Computed values

Q: What does RPA+ on r2SCAN's orbitals give for N migration by the interstitial mechanism in BAs (zinc-blende, charge +1) (remark: r2SCAN's gap at that k-point is only 0.40 eV in one structure, and the RPA is unsure at small gaps; this method missed its lab check)?
A: The three-dimensional diffusion barrier is 1.60 eV.